| formula | space group | case | theory | result |
|---|---|---|---|---|
| ordered Y₂Hf₀.₅Zr₀.₅C₃ | No. 12 | - | DFT (r2SCAN) | atomic volume 15.1 A^3/atom |
| YbIr | - | (110) surface slab, t ≈ 12 Å, outermost Ir atoms replaced with Ag | HSE12 | near-Fermi-level density of states (DOS, window half-width ≈ 0.2 eV) 0.429 states/eV per atom |